Computed values

PET-OMat-S (machine-learned potential) gives PbMn4Se2Te3 [I-4m2] a volume of 32.0 Å³ per atom.
DFT (r2SCAN) predicts that Sc3Y4BN8 [P3m1] has a volume of 15.4 Å³ per atom.
AM05 gives CrV2ZnN [P4/mmm] a volume of 11.4 Å³ per atom.
DFT (r2SCAN) gives ordered HfGe0.5Si0.5O4 [I-4] (+1.5% (001) biaxial strain) a volume of 10.1 Å³ per atom.